First-principles data

| crystal | space group | system | method | remark | result |
|---|---|---|---|---|---|
| Y5Pd4In | P4/mmm | (101) surface, 10.3 Å film | PBEsol | doubtful: the cells may differ in a second way, such as a distortion that only some of them made, so their differences needn't come from the stated change | WF 3.70 eV |
| Mo2WSe3Te3 | - | neutral Se_Te center (next to 2 Mo and 1 W) in a sheet, supercell size: 27 atoms, reference: pure elements | vdW-DF-C09 | - | defect formation energy -0.79 eV |
| triclinic Li2TlMnBr6 (lithium thallium manganese bromide) | No. 2 | (100) surface, film 5.2 angstroms in thickness | r²SCAN | doubtful: the cells may differ in a second way, such as a distortion that only some of them made, so their differences needn't come from the stated change | electron affinity (EA) 5.89 eV |
| L12 CuAu3 | - | - | OFR2 | - | DOS near EF (about ±0.4 eV) 0.296 states/eV per atom |
| monoclinic Ba2FeSe (barium iron selenide) | No. 11 | - | HSE06 | - | net magnetization 0.59 μB per atom |
| orthorhombic calcium tellurate | No. 60 | Cu_Ca center, 1/8 substitution | HSE06 | - | calculated occupied-unoccupied gap 3.352 eV; total spin moment ms of the cell 1 μB; maximum local spin moment 0.798 μB |
| La8P4Se3 | C2/m | - | HSEsol | - | calculated band gap 0.00 eV |
| trigonal Zr3TiAs4 (zirconium titanium arsenide) | No. 156 | neutral V_Zr center (site 2 of 3), supercell size: 32 atoms, reference: pure elements | HSE06 | doubtful: it includes the strain energy of another functional's geometry | defect formation energy 3.16 eV |
| rhombohedral gallium monosulfide | No. 166 | Ru_Ga center, 1/14 substitution | HSE06+D3(BJ) | - | calculated occupied-unoccupied gap 0.900 eV; total spin moment ms of the cell 1 μB; maximum local spin moment 0.638 μB |
| InGa7P5As3 | Cm | - | PET-OMAD-S (machine-learned potential) | - | bulk modulus B0 71 GPa |
| tetragonal Sc3ZrSb2 (scandium zirconium antimonide) | No. 115 | neutral Zr_Sb center, supercell size: 24 atoms, reference: pure elements | PBEsol | - | defect formation energy 3.85 eV |
| chalcopyrite copper aluminum selenide | - | Sc_Cu center, 1/8 substitution | r2SCAN+rVV10 | doubtful: it includes the strain energy of another functional's geometry | substitutional energy 0.45 eV |
| tetragonal BeAg2I4 (beryllium silver iodide) | No. 121 | (101) surface, film 11.2 angstroms in thickness | HSE06 | - | surface energy γ 0.07 J/m2 |
| Na2PdSe2 | Cmc21 | (100) surface, 7.4 Å film | optB88-vdW | doubtful: it includes the strain energy of another functional's geometry | surface energy γ 0.96 J/m2 |
| cubic intermetallic PtAg3 | No. 221 | - | PET-MAD-S 1.6 (machine-learned potential) | - | atomic volume 16.7 Å3/atom |
| (11-20) rhombohedral intermetallic Ca2Mg2Cu surface | No. 166 | film 5.2 angstroms in thickness | HSE06 | - | WF 3.00 eV |
| geikielite (magnesium titanium trioxide) | No. 148 | Cu_Ti center, 25% Cu doping | r²SCAN | - | unit cell dimension a 5.034 Å; lattice parameter c 13.86 Å; mean dopant–neighbour distance over the 6 closest atoms 1.956 Å; lattice volume change on a per-atom basis -0.909 % |
| monoclinic TiMo3Te8 (titanium molybdenum telluride) | No. 8 | neutral Ti_Mo center (site 2 of 2), supercell size: 24 atoms, reference: pure elements | MACE-MPA-0 (machine-learned potential) | doubtful: it includes the strain energy of another functional's geometry | defect formation energy -1.12 eV |
| Ba2Mn3As2O2 | I4/mmm | (100) surface, 7.8 Å film | HSE06 | not the ground state; doubtful: it includes the strain energy of another functional's geometry | surface energy γ 0.72 J/m2 |
| tetragonal intermetallic Ir12Co2Ru | No. 87 | - | PET-OMat-S (machine-learned potential) | - | E_f -0.01 eV/atom |
| (10-10) hexagonal intermetallic Sc3RhIn3Sn2 surface | No. 189 | film 6.3 angstroms in thickness | r2SCAN+SOC | doubtful: it includes the strain energy of another functional's geometry | surface energy γ 0.86 J/m2 |
| rhombohedral Zn4Te3Se | No. 166 | - | rVV10 | - | bulk modulus B0 27 GPa |
| ZrSiO4 | I41/amd | Se substituting for O, 1 in 32 | r²SCAN | doubtful: the cell isn't fully relaxed | substitutional energy 6.99 eV |
| Sr3AgIn | Cmcm | (001) surface, 8.5 Å film | GAM | - | WF 2.89 eV |
| tetragonal Y5BSe4 | No. 87 | neutral V_B center, calculated in a cell of 40 atoms | HSE06 | - | DOS near EF (about ±0.4 eV) 0.299 states/eV per atom |
| monoclinic Sb2AsSe2 | No. 12 | nanosheet, 1 ML | rVV10 | - | calculated band gap 0.49 eV |
| monoclinic EuLaI4 (europium lanthanum iodide) | No. 15 | Cl_I center (site 2 of 2), 1/16 substitution | PBEsol | - | unit cell dimension a 9.977 Å; b 14.44 Å; lattice parameter c 7.399 Å; mean dopant–neighbour distance over the 4 closest atoms 3.050 Å; lattice volume change on a per-atom basis -1.862 % |
| monoclinic Hg2Cd3Se2Te3 | No. 8 | Sb_Te center (next to 4 Cd), 1/9 substitution | PET-OMat-S (machine-learned potential) | - | substitutional energy 1.50 eV |
| (110) monoclinic calcium triphosphide surface | No. 12 | film 10.6 angstroms in thickness | HSE06 | - | WF 4.15 eV |
| tetragonal intermetallic Ir8Co | No. 139 | - | PBEsol | - | lowest zone-centre optic mode frequency (negative when imaginary) 118.2 1/cm |
| tetragonal intermetallic CaRhAl5 | No. 123 | Ga_Al center (12-fold site), 1/20 substitution | r2SCAN+SOC | doubtful: it includes the strain energy of another functional's geometry | substitutional energy -0.21 eV |
| Co3Pt5 | P4/mmm | (110) surface, 5.7 Å film | PBEsol | - | mean nearest-neighbour distance 2.558 Å; z_max − z_min of the slab's atomic positions 3.778 Å; minimum interatomic distance 2.512 Å |